With DFT (LDA), we obtain for the point defect P_C (next to 6 Mo) in trigonal NbMo3C2N2 (P3m1) (1 in 8) a density of states within about 0.4 eV of the Fermi level of 0.306 states/eV per atom.

With SCAN, we obtain for the point defect Ta_Zr (site 1 of 3) in rhombohedral Zr5Al2C3 (R-3m) (20% Ta) a density of states within about 0.4 eV of the Fermi level of 0.311 states/eV per atom.

Calculations on the point defect Ni_B⁰ (site 3 of 4) in monoclinic FeCoNi2B4 (Pm) (32-atom cell) with DFT (r2SCAN) (remark: doubtful: the average over energy may be far from the value at the Fermi level itself, and can even change the other way) yield a density of states within about 0.4 eV of the Fermi level of 0.471 states/eV per atom.

With DFT (r2SCAN), we obtain for the point defect Sc_Zr in trigonal HfZrTiN3 (P3m1) (25% Sc) a density of states within about 0.4 eV of the Fermi level of 0.331 states/eV per atom.

With r2SCAN+D3(BJ), we obtain for orthorhombic ordered TaW0.5Mo0.5S4 (Pmm2) a density of states within about 0.4 eV of the Fermi level of 0.377 states/eV per atom.

With DFT-PBEsol, we obtain for the point defect V_Sn⁰ in monoclinic ordered Sn0.1Ge0.7Si0.2 (Cm) (40-atom cell) a density of states within about 0.4 eV of the Fermi level of 0.186 states/eV per atom.

With GFN1-xTB (tight binding), we obtain for a sheet of NbSe2 (under +2.4% of biaxial strain in its plane) a density of states within about 0.4 eV of the Fermi level of 1.058 states/eV per atom.

Calculations on the point defect In_Sn in hexagonal Ti2Sn (P63/mmc) (8.33% In) with DFT-PBEsol (remark: doubtful: the average over energy may be far from the value at the Fermi level itself, and can even change the other way) yield a density of states within about 0.4 eV of the Fermi level of 0.911 states/eV per atom.